Calculated properties

| crystal | symmetry | method | calculated direct band gap [eV] |
|---|---|---|---|
| Sc4In3N7 | R3m | LDA | 1.247 |
| KRbLaAsSe4 | P2/m, monoclinic | r²SCAN50 | 4.000 |
| MgCd2WO6 | R3 | HSE06 | 4.096 |
| BGa2As2Sb | P3m1 | HSE06 | 1.506 |